DFT results

| Crystal | Space group | Case | Theory | Remark | Substitution energy E$_{sub}$ [eV] |
|---|---|---|---|---|---|
| ordered Ba$_{0.75}$Ca$_{0.25}$Te | Cmmm, no. 65 | chlorine at the tellurium position (next to 5 Ba and 1 Ca), on 1 of 16 sublattice sites | r2SCAN | - | -0.3 |
| Ti$_4$O$_5$ | I4/m, no. 87 | cadmium at the titanium position, on 1 of 16 sublattice sites | PET-MAD-S 1.6 (machine-learned potential) | - | 3.8 |
| Hf$_2$MnB$_2$ | P4/mbm, no. 127 | rhenium at the manganese position, on 1 of 6 sublattice sites | MS-B86bl | doubtful: it includes the strain energy of another functional's geometry | -0.4 |
| HfSnPtS$_6$ | P3m1, no. 156 | lead at the tin position, on 1 of 4 sublattice sites | LDA | doubtful: it includes the strain energy of another functional's geometry | 1.4 |
| TaCo$_4$Cu | F$\bar{4}$3m, no. 216 | iron at the copper position, on 1 of 4 sublattice sites | LDA | doubtful: it includes the strain energy of another functional's geometry | 0.1 |
| Hf$_2$SnS$_4$Se$_2$ | P$\bar{3}$m1, no. 164 | phosphorus at the selenium position, on 1 of 8 sublattice sites | r²SCAN+D3(BJ)-ATM | - | 1.8 |
| B-type Sc2O3 | C2/m | La substituting for Sc (site 3 of 3), 1 in 12 | PBEsol | - | 1.7 |
| Ga$_5$As$_3$Te$_3$ | Pmm2, no. 25 | cadmium at the gallium position (next to 3 As and 1 Te), on 1 of 15 sublattice sites | HSE06 | doubtful: it includes the strain energy of another functional's geometry | 0.6 |